r2SCAN+rVV10 predicts that a single Mo adatom on Al(111) with W in a quarter of its top layer (remark: the added element's arrangement is assumed) has a nearest Al neighbor distance in the transition-state geometry of the most favorable hop of 2.62 Å, an adatom z coordinate at the saddle point of the easiest hop, with the clean surface's topmost atom at z = 0 of 2.04 Å and an adatom spin moment magnitude (Hirshfeld) at the lowest-barrier hopping saddle point of 4.06 μ_B.